When samarium substituting for copper in Cu2BeSiTe4 in No. 121 is calculated with hybrid DFT (HSE06) (remark: further charges may be stable; 4f levels left out), the transition level above valence band (+2/+1) is 0.17 eV, the transition level below conduction band (+2/+1) is 0.64 eV, the transition level above valence band (+1/0) is 0.20 eV and the transition level below conduction band (+1/0) is 0.62 eV.
When Ir-193 Mossbauer data on BaCa2IrO5 in No. 71 is calculated with DFT (r2SCAN), the quadrupole splitting (Ir) is 2.10 mm/s, the field gradient Vzz (Ir) is 13.6 ×10²¹ V/m² and the field gradient's asymmetry (Ir) is 0.13.
We ran r2SCAN+rVV10 on a Cu3VSe4 (100) [P-43m]/BaTiO3 (100) [Amm2] junction and found that its work of separation is 0.77 J/m² and its interface dipole is 2.28 eV.
We ran DFT (r2SCAN) on Ca8CuAu2 in Cm and found that its field gradient Vzz (Au) is -14.8 ×10²¹ V/m² and its field gradient's asymmetry (Au) is 0.32.
When the interface of Al0.1875Ga0.8125As0.375Sb0.625 with GaSb, pseudomorphic on GaSb(001) is calculated with HSE06 + SOC, the electron barrier from the first layer into the second is 0.177 eV and the calculated first layer's gap is 0.558 eV.
When AgIn5Se4S4 in No. 111 is calculated with HSE06 + SOC, the undoped carriers of each sign (600 K) is 4.5e+14 per cm³.
When N on O's site in Ca2TiO4 in Pnma (site 4c at 0.05 0.25 0.72) is calculated with hybrid DFT (HSE06) (remark: further charges may be stable), the transition level above valence band (+3/+2) is 1.39 eV, the transition level below conduction band (+3/+2) is 4.44 eV, the transition level above valence band (+2/0) is 1.61 eV, the transition level below conduction band (+2/0) is 4.22 eV, the transition level above valence band (0/-1) is 2.65 eV and the transition level below conduction band (0/-1) is 3.18 eV.
We ran DFT (r2SCAN) on SrAu2Zn in No. 62 and found that its quadrupole coupling size (Au) is 284 MHz and its highest NQR line (Au) is 157 MHz.